First-principles data

compound & space group & system & method & remark & γ$_{surf}$ [J/m²] \\
\hline
CsTlCu2Cl4 & I222 & (100) surface, 14.7 Å film & DFT (r2SCAN) & - & 0.1 \\
AuAsTe(100) slab & C2/m, #12 & 17.2 Å thin film & DFT-PBEsol & - & 0.5 \\
Ca$_2$Sc$_2$Sb$_2$P(100) slab & I4/mmm, #139 & 7.2 Å thin film & SG4 & doubtful: it includes the strain energy of another functional's geometry & 0.8 \\
Y$_2$RhGa$_3$(10$\bar{1}$0) slab & P6$_3$/mmc, #194 & 9.4 Å thin film & DFT (r2SCAN) & - & 1.1 \\
CaNiSi$_2$(001) slab & Cmcm, #63 & 3.9 Å thin film & SevenNet-l3i5 (machine-learned potential) & - & 1.1 \\
MgNi$_3$(0001) slab & P6$_3$/mmc, #194 & 6.2 Å thin film & DFT (r2SCAN) & - & 1.7 \\
MnFe5Ni6 & C2/m & (100) surface, 18.2 Å film & PET-OMat-S (machine-learned potential) & - & 2.1 \\
TiVGe & P4/nmm & (101) surface, 9.5 Å film & DFT (LDA) & doubtful: it includes the strain energy of another functional's geometry & 2.9 \\
Sc$_6$Ag$_5$Sn(001) slab & Immm, #71 & 21.7 Å thin film & r2SCAN+D3(BJ) & - & 1.6 \\
Ca$_2$LaZn$_3$(110) slab & P4/mmm, #123 & 10.2 Å thin film & hybrid DFT (HSE06) & doubtful: it includes the strain energy of another functional's geometry & 0.7 \\
HfTiCu$_3$(100) slab & P4/nmm, #129 & 9.5 Å thin film & mBEEF & doubtful: it includes the strain energy of another functional's geometry & 2.0 \\
WNi$_2$(10$\bar{1}$0) slab & P6/mmm, #191 & 14.0 Å thin film & MACE-MPA-0 (machine-learned potential) & - & 2.8 \\